Simulation summary

Within LDA, Σ3 (112)[1-10] symmetric tilt grain boundary of CsCl-structured RuAl with substitutional Mn on Ru sites (1.15 solute atoms per nm²) is found to have a μ(Mn solute) of 2.84 Bohr magnetons.